Simulation summary

a-InGaZnO$_{4}$ obtained at a quenching rate of 3 K ps⁻¹, In atom (bonded to 5 O and 1 H; to 6 O without the defect; 2.03 Å from the defect) at an O vacancy holding one H (charge +1; as H on metal; the missing O was bonded to 1 In and 2 Ga; nearest metals Ga at 1.5 Å, Ga at 2.0 Å, In at 2.5 Å, In at 3.2 Å and Ga at 3.6 Å) | DFT-r2SCAN (remark: not checked against measurements; a learned potential made the glass; includes a lasting rearrangement of the glass; without the cell's charged background, about 0.2 eV higher per unit of positive charge; with the core hole its sign may differ) | initial-state chemical shift of the In 1s binding energy from its mean in the defect-free film 0.31 eV | ΔE$_{B}$(In 1s, initial state) with respect to the same site in the defect-free cell 0.66 eV
amorphous In-Ga-Zn-O (In:Ga:Zn = 3:1:2), In atom (bonded to 6 O; 2.88 Å from the defect) at interstitial H (charge -1; as a hydroxyl; nearest metals Zn at 2.3 Å, Zn at 2.5 Å, In at 2.6 Å, In at 2.6 Å and In at 2.9 Å) | DFT-r2SCAN (remark: not checked against measurements; a learned potential made the glass; it may ionize in a larger cell; metals trap two of the electrons, and in HSE06 such forms are almost never as stable as charge +1; without the cell's charged background, about 0.2 eV higher per unit of positive charge; with the core hole its sign may differ) | initial-state chemical shift of the In 1s binding energy from its mean in the defect-free film -0.16 eV | ΔE$_{B}$(In 1s, initial state) with respect to the same site in the defect-free cell 0.21 eV
amorphous In-Ga-Zn-O (In:Ga:Zn = 4:2:3), In atom (bonded to 6 O; 3.67 Å from the defect) at interstitial H (charge -1; as H on metal; nearest metals Zn at 1.6 Å, In at 2.1 Å, In at 2.9 Å, In at 3.0 Å and In at 3.1 Å) | DFT-r2SCAN (remark: not checked against measurements; a learned potential made the glass; usually not the lowest form at this charge; without the cell's charged background, about 0.2 eV higher per unit of positive charge; with the core hole its sign may differ) | initial-state chemical shift of the In 1s binding energy from its mean in the defect-free film -0.24 eV | ΔE$_{B}$(In 1s, initial state) with respect to the same site in the defect-free cell 0.11 eV
amorphous In-Ga-Zn-O (In:Ga:Zn = 10:1:1), In atom (with a share of the trapped electrons; neighbours O at 2.07, 2.16, 2.25 and 2.55 Å; nearest metal Ga at 2.57 Å; 5.26 Å from the defect) at interstitial H (charge -1; as a hydroxyl; nearest metals In at 2.6 Å, Ga at 2.7 Å, In at 2.7 Å, In at 3.1 Å and Zn at 3.2 Å) | DFT-r2SCAN (remark: not checked against measurements; a learned potential made the glass; metals trap two of the electrons, and in HSE06 such forms are almost never as stable as charge +1; includes a lasting rearrangement of the glass; without the cell's charged background, about 0.2 eV higher per unit of positive charge; with the core hole its sign may differ) | initial-state chemical shift of the In 1s binding energy from its mean in the defect-free film 0.27 eV | ΔE$_{B}$(In 1s, initial state) with respect to the same site in the defect-free cell 0.17 eV
amorphous In-Zn oxide (In:Zn = 1:3), In atom (bonded to 6 O; 3.02 Å from the defect) at interstitial H (charge -1; as a hydroxyl; nearest metals Zn at 2.6 Å, In at 2.7 Å, In at 2.8 Å, Zn at 2.9 Å and Zn at 2.9 Å) | DFT-r2SCAN (remark: not checked against measurements; a learned potential made the glass; it may ionize in a larger cell; metals trap two of the electrons, and in HSE06 such forms are almost never as stable as charge +1; without the cell's charged background, about 0.2 eV higher per unit of positive charge; with the core hole its sign may differ) | initial-state chemical shift of the In 1s binding energy from its mean in the defect-free film -0.15 eV | ΔE$_{B}$(In 1s, initial state) with respect to the same site in the defect-free cell 0.13 eV
amorphous In-Ga-Zn-O (In:Ga:Zn = 2:1:2), In atom (bonded to 6 O; 2.46 Å from the defect) at interstitial H (charge +1; as a hydroxyl; nearest metals Ga at 2.3 Å, Zn at 2.5 Å, In at 2.5 Å, Ga at 2.6 Å and Zn at 2.9 Å) | DFT-r2SCAN (remark: not checked against measurements; a learned potential made the glass; without the cell's charged background, about 0.2 eV higher per unit of positive charge; with the core hole its sign may differ) | initial-state chemical shift of the In 1s binding energy from its mean in the defect-free film 0.01 eV | ΔE$_{B}$(In 1s, initial state) with respect to the same site in the defect-free cell 0.00 eV
amorphous In-Ga-Zn-O (In:Ga:Zn = 5:1:6), In atom (bonded to 6 O; 2.37 Å from the defect) at an O vacancy holding two H (charge +2; as one H on metal and a hydroxyl; the missing O was bonded to 1 In and 3 Zn; nearest metals Zn at 1.8 Å, In at 2.0 Å, Zn at 2.4 Å, Zn at 2.4 Å and In at 3.6 Å) | DFT-r2SCAN (remark: not checked against measurements; a learned potential made the glass; includes a lasting rearrangement of the glass; without the cell's charged background, about 0.2 eV higher per unit of positive charge; with the core hole its sign may differ) | initial-state chemical shift of the In 1s binding energy from its mean in the defect-free film 0.00 eV | ΔE$_{B}$(In 1s, initial state) with respect to the same site in the defect-free cell -0.12 eV
amorphous indium gallium oxide with an atomic In:Ga ratio of 2:1, In atom (bonded to 5 O; 3.20 Å from the defect) at interstitial H (charge +1; as a hydroxyl; nearest metals Ga at 2.4 Å, In at 2.7 Å, Ga at 2.8 Å, Ga at 3.0 Å and In at 3.2 Å) | DFT-r2SCAN (remark: not checked against measurements; a learned potential made the glass; without the cell's charged background, about 0.2 eV higher per unit of positive charge; with the core hole its sign may differ) | initial-state chemical shift of the In 1s binding energy from its mean in the defect-free film 0.01 eV | ΔE$_{B}$(In 1s, initial state) with respect to the same site in the defect-free cell 0.02 eV
amorphous In-Ga-Zn-O (In:Ga:Zn = 3:2:1), In atom (bonded to 5 O; to 4 O without the defect; 3.06 Å from the defect) at interstitial H (charge +1; as a hydroxyl; nearest metals In at 2.6 Å, Ga at 2.6 Å, In at 2.8 Å, In at 3.1 Å and In at 3.1 Å) | DFT-r2SCAN (remark: not checked against measurements; a learned potential made the glass; includes a lasting rearrangement of the glass; without the cell's charged background, about 0.2 eV higher per unit of positive charge; with the core hole its sign may differ) | initial-state chemical shift of the In 1s binding energy from its mean in the defect-free film 0.18 eV | ΔE$_{B}$(In 1s, initial state) with respect to the same site in the defect-free cell 0.04 eV
amorphous In-Ga-Zn oxide (In:Ga:Zn = 2:2:1), In atom (bonded to 6 O; 2.46 Å from the defect) at interstitial H (charge +1; as a hydroxyl; nearest metals Ga at 2.4 Å, In at 2.5 Å, Ga at 2.5 Å, Zn at 2.6 Å and Ga at 2.9 Å) | DFT-r2SCAN (remark: not checked against measurements; a learned potential made the glass; without the cell's charged background, about 0.2 eV higher per unit of positive charge; with the core hole its sign may differ) | initial-state chemical shift of the In 1s binding energy from its mean in the defect-free film -0.11 eV | ΔE$_{B}$(In 1s, initial state) with respect to the same site in the defect-free cell 0.23 eV
amorphous In-Ga-Zn oxide (In:Ga:Zn = 2:1:1), In atom (with a share of the trapped electrons; neighbours O at 2.05, 2.12 and 2.16 Å; nearest metal Ga at 2.69 Å; 1.92 Å from the defect) at an O vacancy (charge 0; the missing O was bonded to 1 In, 1 Ga and 1 Zn; nearest metals Ga at 1.5 Å, In at 1.9 Å, Zn at 2.5 Å, Ga at 3.4 Å and Zn at 3.5 Å) | DFT-r2SCAN (remark: not checked against measurements; a learned potential made the glass; with the core hole its sign may differ) | initial-state chemical shift of the In 1s binding energy from its mean in the defect-free film 0.14 eV | ΔE$_{B}$(In 1s, initial state) with respect to the same site in the defect-free cell 0.37 eV
amorphous In-Ga-Zn-O (In:Ga:Zn = 4:1:1), In atom (bonded to 6 O; 3.77 Å from the defect) at an O vacancy holding two H (charge +2; as one H on metal and a hydroxyl; the missing O was bonded to 3 In and 1 Zn; nearest metals Zn at 1.9 Å, In at 2.1 Å, In at 2.2 Å, In at 2.4 Å and In at 3.6 Å) | DFT-r2SCAN (remark: not checked against measurements; a learned potential made the glass; without the cell's charged background, about 0.2 eV higher per unit of positive charge; with the core hole its sign may differ) | initial-state chemical shift of the In 1s binding energy from its mean in the defect-free film 0.71 eV | ΔE$_{B}$(In 1s, initial state) with respect to the same site in the defect-free cell 0.56 eV
amorphous In-Zn oxide (In:Zn = 2:1), In atom (bonded to 5 O; to 6 O without the defect; 3.96 Å from the defect) at interstitial H (charge -1; as a hydroxyl; nearest metals Zn at 2.5 Å, Zn at 2.6 Å, In at 2.6 Å, In at 2.6 Å and In at 2.8 Å) | DFT-r2SCAN (remark: not checked against measurements; a learned potential made the glass; it may ionize in a larger cell; metals trap two of the electrons, and in HSE06 such forms are almost never as stable as charge +1; includes a lasting rearrangement of the glass; without the cell's charged background, about 0.2 eV higher per unit of positive charge; with the core hole its sign may differ) | initial-state chemical shift of the In 1s binding energy from its mean in the defect-free film 0.65 eV | ΔE$_{B}$(In 1s, initial state) with respect to the same site in the defect-free cell 0.47 eV
amorphous indium gallium oxide with an atomic In:Ga ratio of 3:1, In atom (with a share of the trapped electrons; neighbours O at 2.12, 2.13, 2.27, 2.48 and 2.52 Å; nearest metal In at 2.98 Å; 3.8 Å from the defect) at interstitial H (charge -1; as a hydroxyl; nearest metals In at 2.6 Å, In at 2.8 Å, In at 2.8 Å, In at 2.9 Å and Ga at 3.0 Å) | DFT-r2SCAN (remark: not checked against measurements; a learned potential made the glass; the structure isn't a minimum in HSE06; it may ionize in a larger cell; metals trap two of the electrons, and in HSE06 such forms are almost never as stable as charge +1; includes a lasting rearrangement of the glass; without the cell's charged background, about 0.2 eV higher per unit of positive charge; with the core hole its sign may differ) | initial-state chemical shift of the In 1s binding energy from its mean in the defect-free film 0.45 eV | ΔE$_{B}$(In 1s, initial state) with respect to the same site in the defect-free cell 0.39 eV
amorphous In-Ga-Zn oxide (In:Ga:Zn = 3:1:1), In atom (bonded to 6 O; 2.42 Å from the defect) at interstitial H (charge +1; as a hydroxyl; nearest metals In at 2.4 Å, In at 2.5 Å, In at 2.6 Å, Ga at 3.1 Å and In at 3.1 Å) | DFT-r2SCAN (remark: not checked against measurements; a learned potential made the glass; without the cell's charged background, about 0.2 eV higher per unit of positive charge; with the core hole its sign may differ) | initial-state chemical shift of the In 1s binding energy from its mean in the defect-free film -0.12 eV | ΔE$_{B}$(In 1s, initial state) with respect to the same site in the defect-free cell 0.29 eV
amorphous In-Ga-Zn-O (In:Ga:Zn = 5:1:3), In atom (bonded to 6 O; 2.89 Å from the defect) at interstitial H (charge -1; as a hydroxyl; nearest metals Zn at 2.5 Å, Zn at 2.6 Å, Zn at 2.6 Å, In at 2.9 Å and In at 2.9 Å) | DFT-r2SCAN (remark: not checked against measurements; a learned potential made the glass; metals trap two of the electrons, and in HSE06 such forms are almost never as stable as charge +1; includes a lasting rearrangement of the glass; without the cell's charged background, about 0.2 eV higher per unit of positive charge; with the core hole its sign may differ) | initial-state chemical shift of the In 1s binding energy from its mean in the defect-free film -0.18 eV | ΔE$_{B}$(In 1s, initial state) with respect to the same site in the defect-free cell 0.17 eV
amorphous In-Ga-Zn-O (In:Ga:Zn = 2:1:3), In atom (bonded to 5 O; 3.95 Å from the defect) at an O vacancy (charge +2; the missing O was bonded to 1 In, 1 Ga and 2 Zn; nearest metals Zn at 1.8 Å, In at 2.1 Å, Zn at 2.5 Å, Ga at 2.7 Å and Zn at 3.1 Å) | DFT-r2SCAN (remark: not checked against measurements; a learned potential made the glass; includes a lasting rearrangement of the glass; without the cell's charged background, about 0.2 eV higher per unit of positive charge; with the core hole its sign may differ) | initial-state chemical shift of the In 1s binding energy from its mean in the defect-free film 0.18 eV | ΔE$_{B}$(In 1s, initial state) with respect to the same site in the defect-free cell 0.40 eV
amorphous In-Ga oxide (In:Ga = 1:1), In atom (with a share of the trapped electrons; neighbours O at 2.12, 2.16, 2.20 and 2.24 Å; nearest metal In at 2.87 Å; 2.98 Å from the defect) at interstitial H (charge -1; as a hydroxyl; nearest metals In at 2.7 Å, In at 2.7 Å, Ga at 2.9 Å, In at 3.0 Å and In at 3.0 Å) | DFT-r2SCAN (remark: not checked against measurements; a learned potential made the glass; metals trap two of the electrons, and in HSE06 such forms are almost never as stable as charge +1; without the cell's charged background, about 0.2 eV higher per unit of positive charge; with the core hole its sign may differ) | initial-state chemical shift of the In 1s binding energy from its mean in the defect-free film 0.10 eV | ΔE$_{B}$(In 1s, initial state) with respect to the same site in the defect-free cell -0.14 eV